| Compound | Space group | Case | Functional | Electron affinity [eV] | measured |
|---|---|---|---|---|---|
| β-silicon nitride(0001) surface | P6_3/m, hexagonal | 4.4 Å film | PBEsol | 4.69 | Si3N4 (amorphous): electron affinity 2.1 eV |